First-principles data

[r²SCAN] orthorhombic CdBrF [Pnma, No. 62]: clamped-ion permittivity ε_∞ computed with the r2SCAN functional = 3.37
[r²SCAN] orthorhombic TlSn2Se2Cl [Pmn2_1, No. 31]: clamped-ion permittivity ε_∞ computed with the r2SCAN functional = 13.19
[r²SCAN] trigonal PbSb2O6 [P-31m, No. 162]: clamped-ion permittivity ε_∞ computed with the r2SCAN functional = 4.10
[r²SCAN] cubic Hg4B6O13 [I-43m, No. 217]: clamped-ion permittivity ε_∞ computed with the r2SCAN functional = 4.02
[r²SCAN] rhombohedral Mg9Se8Br2 [R-3m, No. 166]: clamped-ion permittivity ε_∞ computed with the r2SCAN functional = 5.14
[r²SCAN] rhombohedral Rb2Ca(TeO3)2 [R-3m, No. 166]: clamped-ion permittivity ε_∞ computed with the r2SCAN functional = 3.02
[r²SCAN] tetragonal Sr4H4I3Br [P4mm, No. 99]: clamped-ion permittivity ε_∞ computed with the r2SCAN functional = 3.96
[r²SCAN] orthorhombic Th2(CN2)N2 [Cmce, No. 64]: clamped-ion permittivity ε_∞ computed with the r2SCAN functional = 6.00
[r²SCAN] rhombohedral ZnAlSbTe [R3m, No. 160]: clamped-ion permittivity ε_∞ computed with the r2SCAN functional = 9.06
[r²SCAN] LiBeB2N3 [Cm]: clamped-ion permittivity ε_∞ computed with the r2SCAN functional = 3.71
[r²SCAN] tetragonal RbLiTe [P4/nmm, No. 129]: clamped-ion permittivity ε_∞ computed with the r2SCAN functional = 4.09
[r²SCAN] triclinic RbAsSe2 [P-1, No. 2]: clamped-ion permittivity ε_∞ computed with the r2SCAN functional = 5.67
[r²SCAN] BaCeF6 [R-3]: clamped-ion permittivity ε_∞ computed with the r2SCAN functional = 2.74
[r²SCAN] RbF2 [C2/m]: clamped-ion permittivity ε_∞ computed with the r2SCAN functional = 2.72
[r²SCAN] tetragonal KLi2LaF6 [P4/mmm, No. 123]: clamped-ion permittivity ε_∞ computed with the r2SCAN functional = 2.40
[r²SCAN] triclinic CsKTlAsS3 [P1, No. 1]: clamped-ion permittivity ε_∞ computed with the r2SCAN functional = 4.66